formula & space group & case & functional & largest lasting magnetic moment of any d shell in the paramagnetic regime [Bohr magnetons] & largest instantaneous d-shell magnetic moment [Bohr magnetons] \\
\hline
Mn$_3$N & P-6m2 & (11-20)-oriented surface, thickness t = 6.4 Å & PBEsol+DMFT & 3.928 & 4.007 \\